Calculated properties

crystal; space group; case; theory; remark; result
monoclinic gallium(III) oxide; -; complex of a Sn-for-Ga substitution and the O vacancy, on the Ga site with 6 O neighbours at a mean 2.00 Å and the O site with 4 Ga neighbours at a mean 2.01 Å, net spin 1 μB at charge +2 and 0 μB at charge +1, in a metastable form at charge +2 and +1; HISS; "one charge is never the lowest (negative U); the pair isn't bound at some charges; such values missed their lab check"; PL FWHM (0 K, electron capture, initial charge +2) 0.48 eV
the reaction SiH2I2* → SiH2I* + I* on Si-terminated C54-TiSi2(111) precovered with 4.4 CH3CH(CH3)O per nm²; -; 1.36 nm² cell; harmonic transition-state theory on RPBE//rev-vdW-DF2; "the surface itself rearranges; the layer rearranges into a lower form than its reference; an adsorbed state may be short-lived; the layer has a lower arrangement that the search missed; counts from the reactant's rearranged layer; the top may be too high, as its layer is in a higher form than the reactant's; the search may have missed a lower arrangement of the layer; getting through the layer probably has a higher barrier; no saddle, and the path may rise further; the reactant is unbound in this method, so this means little"; "200 °C forward rate constant, log10(k/s⁻¹) -13.5; 300 °C forward rate constant, log10(k/s⁻¹) -9.1; 400 °C forward rate constant, log10(k/s⁻¹) -6.1"
quartz (silica); P3₂21, no. 154; Pb-for-Si substitution, charge -1, spin 1/2, about C1 symmetry, nucleus: O with 1 Si at 1.58 Å and 1 Pb at 2.10 Å, 2.1 Å from the atom with the most spin; HSE06; -; "isotropic hyperfine interaction with the oxygen-17 nucleus -72.3 MHz; uniaxial hyperfine constant b of the oxygen-17 nucleus (A∥ = a + 2b) -17.7 MHz; quadrupolar coupling constant χ of oxygen-17 -4.07 MHz; EFG asymmetry parameter η 0.85; atomic spin population (Voronoi partitioning) 0.103 electrons; s contribution to the site's PAW-sphere spin magnetisation 0.009 electrons"
unsupported (110) slab of rutile TiO₂ (space group P42/mnm) containing 6 cation layers; -; 2×1 cell, bare, doped with 1 Hf for Ti per 38 Å² cell, dopants in the middle layers; LDA on r2SCAN+rVV10 geometries; not checked against measurements; "solution energy (taking up monoclinic HfO2 and giving off rutile TiO2) 0.514 eV per Hf; abs. change in face-to-face E_vac offset (doped vs. undoped) 0.21 eV"
zinc-blende gallium arsenide; F4̄3m, no. 216; complex of a Mg-for-Ga substitution and a Li interstitial defect, charge 0, C2v symmetry, local vibrational mode: the 5th highest of 6, shared by the defect's Mg and Li; r2SCAN; -; "harmonic frequency 322 cm⁻¹; harmonic wavenumber ν̃ of the ⁶Li-labeled defect (⁶Li replacing ⁷Li) 325 cm⁻¹; harmonic mode frequency ω (defect Mg as ²⁶Mg instead of ²⁴Mg) 314 cm⁻¹"
interstitial H in amorphous Sn-Zn oxide (Sn:Zn = 2:1); -; mean over sites; DD-PBE0; "a learned potential made the glass; not checked against measurements; some of its traps are shallow in r2SCAN, and may ionise in a larger cell"; energy difference at charge -1 (hydroxyl next to two trapped electrons minus hydride) -1.00 eV
β-Si₃N₄(0001) (Cl: 6.0 nm⁻², NH: 6.0 nm⁻²); -; "etch step (*N)2SiCl2 + HCl(g) → (*N)SiCl3 + *NH (HCl breaking the Si-N back bond; once the site has reacted with 1 HCl; the site also has a dative bond to *NH2), 1.50 nm² cell"; r2SCAN+rVV10; "other bonds change too; the saddle covers only a later part of the step; charges from the smooth valence density"; "Bader charge of the reacting N atom at the transition state -2.19 e; Bader charge of the reacting Si atom at the transition state 2.92 e; Bader charge of the reacting Cl atom at the transition state -0.43 e; Bader charge of the reacting H atom at the transition state 0.37 e"
amorphous In-Zn oxide (In:Zn = 1:1); -; "In atom (bonded to 6 O; 3.86 Å from the defect) at an O vacancy (charge 0; the missing O was bonded to 3 In and 1 Zn; nearest metals Zn at 1.6 Å, In at 2.0 Å, In at 2.0 Å, In at 2.9 Å and In at 3.1 Å)"; LAK on r2SCAN geometries; "such values missed their lab check, which had only other elements; a learned potential made the glass"; indium-115 quadrupolar coupling C_Q 229 MHz
monoclinic HfO2; P21/c; Os on Hf's site, charge -2; r2SCAN; -; "Bader charge on a single O atom at 2.0 Å from the defect centre -1.21 e; average net Bader charge of 2 oxygen atoms at a distance of 2.1 Å from the defect centre -1.21 e; average net Bader charge of 2 oxygen atoms at a distance of 2.2 Å from the defect centre -1.31 e; Bader charge on a single O atom at 2.3 Å from the defect centre -1.30 e; Bader charge on a single Hf atom at 2.9 Å from the defect centre 2.57 e; Bader charge on a single O atom at 2.9 Å from the defect centre -1.30 e"
SiCl₄* → SiCl₃* + Cl* step on Si-terminated CoSi₂(111) at an acetylacetonate (acac) precoverage of 3.4 nm⁻²; -; 1.49 nm² cell, acac: acetylacetonate; optB88-vdW//rev-vdW-DF2; "the same calculation in rev-vdW-DF2 missed its lab check on clean surfaces' barriers; the layer has a lower arrangement that the search missed; the barrier may be too high, as the path starts above the reactants' lowest state; the surface itself rearranges; counts from the reactant's rearranged layer; the top may be too high, as its layer is in a higher form than the reactant's; the barrier may be too low, as DFT didn't follow the whole path"; ETS − E(gas-phase reactant) 0.10 eV
amorphous gallium zinc oxide with an atomic Ga:Zn ratio of 2:1; -; "O atom (bonded to 2 Ga and 1 Zn; 2.87 Å from the defect) at an O vacancy with one H 2.8 Å away (charge -1; as H on metal; the missing O was bonded to 2 Ga and 1 Zn; the metals nearest to the vacant site are Ga at 1.5 Å, Ga at 1.5 Å, Zn at 2.6 Å, Ga at 3.5 Å and Zn at 3.5 Å)"; HSE06 on r2SCAN geometries; "such values missed their lab check; a learned potential made the glass; metals trap two of the electrons"; ¹⁷O quadrupole coupling C_Q (eQV_zz/h) 5.18 MHz
pristine platinum (111) substrate; -; "C atom (in C5H16NSi2; bonded to 3 H and Si; one of 5 alike) of reacted SiMe3(NHSiMe3) (split into C5H16NSi2 (on Pt) and CH3 (on Pt)), coverage 0.94 per nm²"; r2SCAN ΔSCF on r2SCAN+rVV10 geometries; "its lab check passed, but had no case like this; other products may be lower"; EB(C 1s) (EF = 0, calibrated to one experimental line) 283.56 eV
molybdenum; Im3̄m, no. 229; ordered alloy with Ag substituting for 1 of 16 Mo atoms, neutral Mo15Ag cell of symmetry Pm-3m, in tension along [100], other stresses relaxed; r2SCAN; -; "tensile Cauchy stress σ at a strain of 12.5% 23.1 GPa; tensile Cauchy stress σ at a strain of 13.8% 22.4 GPa; tensile Cauchy stress σ at a strain of 15% 22.0 GPa"
the reaction H2O2* → 2 OH* on Ir(111) precovered with 2.9 CH2CHCH2 per nm²; -; 1.03 nm² cell; RPBE//rev-vdW-DF2; any barrier to entering the layer is left out; ETS − E(gas-phase reactant) 0.46 eV
amorphous indium gallium zinc oxide with an atomic ratio of In:Ga:Zn = 5:1:6; -; "O atom (bonded to 2 In and 1 Zn; 3.04 Å from the defect) at interstitial H (charge -1; as H on metal; nearest metals In at 1.8 Å, Ga at 2.2 Å, Zn at 2.6 Å, Zn at 2.7 Å and Ga at 2.9 Å)"; r2SCAN; "such values missed their lab check; a learned potential made the glass; usually not the lowest form at this charge; the sign means little, as η is near 1"; "¹⁷O quadrupole coupling C_Q (eQV_zz/h) 3.74 MHz; EFG asymmetry parameter η 0.91"
a-InGaZnO₄ (6.9 OH/nm²); -; "band of the Ga-O stretch of O bonded to Ga and Mo (mixed with the Mo-O stretch of O bonded to Ga and Mo; one mode per cell) at the reacting site after the step O-H* + MoO2Cl2 → O-MoO2Cl* + HCl, 1.2 nm² cell"; r2SCAN+rVV10; "one small patch, and a learned potential made the glass; the product may have lower forms"; "bond length averaged over the stretching bonds 1.827 Å; axial component of the bond's Cartesian interatomic force constant 12.7 eV/Å²"